DFT results

| Formula | System | Method | Remark | Enthalpy barrier at 298 K with respect to the free reactants on the singlet potential energy surface [kJ mol⁻¹] |
|---|---|---|---|---|
| gas-phase reaction CoCp(CO) + B(OH)(OSiH3)2 → CoH(OB(OSiH3)2)Cp(CO) | second reactant: a molecular model of boron's hydroxyl; surface modeled: silica | r2SCAN-D4//ωB97X-D3(BJ) | not checked against measurements | 41.3 |